Computed values

At the r²SCAN level, CeRhAs (space group Pnma) shows a first moment of the normalized cerium partial phonon density of states of 104 1/cm, a first moment of the normalized rhodium partial phonon density of states of 115 1/cm and a first moment of the normalized arsenic partial phonon density of states of 164 1/cm.

According to r2SCAN+rVV10, orthorhombic Ag$_2$CdSnS$_4$ (space group Pmn2$_1$) has a first moment of the normalized silver partial phonon density of states of 69 1/cm, a first moment of the normalized cadmium partial phonon density of states of 94 1/cm, a first moment of the normalized tin partial phonon density of states of 143 1/cm and a first moment of the normalized sulfur partial phonon density of states of 248 1/cm.